First-principles data

- Rh2Si (space group Pnma), off-center N on Rh's site, the 4c Rh site whose nearest neighbor is Si at 2.39 Å: PBEsol (remark: not checked against measurements) formation energy relative to that of N's most stable site (extreme Si-rich limit, where a native defect costs no energy) 0.51 eV
- AuAl2 (space group Fm-3m), interstitial N next to a vacancy of Al: r2SCAN (remark: not checked against measurements; a lower pair with a displaced host atom isn't counted; only metastable, as the same atoms are lower as a pair) formation energy relative to that of N's most stable site (extreme Au-rich limit, where a native defect costs no energy) 0.49 eV, formation energy relative to that of N's most stable site (extreme Al-rich limit, where a native defect costs no energy) 2.53 eV, formation energy relative to that of N's most stable site (chemical potentials midway between their two extremes) 1.15 eV
- tetragonal Al3Ta (space group I4/mmm), N_i-V_Al pair, Al(2b) vacancy in the D0₂₂ phase: PBEsol (remark: not checked against measurements) formation energy relative to that of N's most stable site (extreme Al-rich limit, where a native defect costs no energy) 2.15 eV, formation energy relative to that of N's most stable site (extreme Ta-rich limit, where a native defect costs no energy) 0.17 eV, formation energy relative to that of N's most stable site (chemical potentials midway between their two extremes) 0.64 eV
- tetragonal Al3Nb (space group I4/mmm), N_i-V_Nb pair, Strukturbericht D0_22: RPBE (remark: not checked against measurements) formation energy relative to that of N's most stable site (extreme Al-rich limit, where a native defect costs no energy) 0.00 eV, formation energy relative to that of N's most stable site (extreme Nb-rich limit, where a native defect costs no energy) 1.66 eV, formation energy relative to that of N's most stable site (chemical potentials midway between their two extremes) 0.23 eV